InSiO₃ (P3̄1m) (T = 600 K) was studied in DFT-r2SCAN, where its lattice thermal conductivity equals 11 W/mK, its monoisotopic lattice thermal conductivity equals 11 W/mK, its lattice thermal conductivity at a crystallite size of 100 nm equals 5.6 W/mK, its thermal diffusivity of the lattice equals 4.0 mm²/s, its volumetric heat capacity at constant volume equals 2.75 MJ/(m³ K) and its heat-capacity-weighted mean anharmonic linewidth relative to frequency (%) equals 2.2.

TeSeO (P2₁/m) was studied in HSE06 + spin-orbit coupling, where its S (undoped, 900 K) equals -640 μV/K.

Li₈GeO₆ (P6₃cm) (T = 600 K) was studied in DFT-r2SCAN, where its wavenumber below which vibrational modes carry 50% of the heat current equals 80 cm-1 and its wavenumber below which vibrational modes carry 90% of the heat current equals 147 cm-1.

Within DFT-r2SCAN, Zn₂Sc₂O₅ (R3m) (remark: signs depend on the cell's orientation) is found to have a second harmonic generation (SHG) coefficient d22 of -3.87 pm/V, a second harmonic generation (SHG) coefficient d33 of -0.68 pm/V and a second harmonic generation (SHG) coefficient d31 of 0.16 pm/V.